Simulation summary

Calculations on MoCl5 adsorbed on a full inhibitor layer of trimethoxy(propyl)silane (bound by Si(nPr)(OMe)3 + H* → SiC5H13O2* + CH4O; 1.6 per nm²) on amorphous Ta2O5 with 4.7 OH per nm² (1.27 nm² cell) with r2SCAN+rVV10 (remark: one patch of a glass that a learned potential made; the slab has a lower form) yield a minimum interatomic distance between Cl of the adsorbed molecule and Ta of the substrate surface of 2.67 Å, a minimum interatomic distance between Mo of the adsorbed molecule and O of the substrate surface of 2.08 Å, a precursor Mo height above the top non-hydrogen atom of the undisturbed layer of -2.2 Å and a q_Bader of the adsorbed molecule of -0.12 e.